Computed values

PBEsol on HSE06 geometries run on 4H-SiC (P63mc), C on Si's site next to P on Si's site, 4H polytype, charge 0, spin 1/2, on the quasi-cubic site of Si and the quasi-cubic site of Si, about C1 symmetry, nucleus: Si with 4 C at 1.88 to 1.89 Å, 2.67 Å from the atom with the most spin (remark: this charge is never the stable one; the isotropic part lacks core polarization) finished: isotropic ²⁹Si hyperfine coupling a = -62.0 MHz, axial ²⁹Si hyperfine coupling b (A∥ = a + 2b) = -2.85 MHz
PBEsol on HSE06 geometries run on c-Si, interstitial vanadium next to Au at a substitutional site, charge +1, spin 1/2, about C2v symmetry, nucleus: Si with 3 Si at 2.33 to 2.36 Å and 1 Au at 2.40 Å, 4.65 Å from the atom with the most spin, mean of 2 alike (remark: the ground state is unsure; may be spin-contaminated; rough, as it's sensitive to the k-mesh; the isotropic part lacks core polarization) finished: isotropic ²⁹Si hyperfine coupling a = 26.7 MHz, axial ²⁹Si hyperfine coupling b (A∥ = a + 2b) = 10.5 MHz
r2SCAN on HSE06 geometries run on β-Si3N4 (P63/m), B on Si's site next to Mg on Si's site, charge -2, spin 1/2, about Cs symmetry, nucleus: Si with 4 N at 1.72 to 1.74 Å, 1.74 Å from the atom with the most spin (remark: the isotropic part lacks core polarization) finished: isotropic ²⁹Si hyperfine coupling a = 31.7 MHz, axial ²⁹Si hyperfine coupling b (A∥ = a + 2b) = -0.93 MHz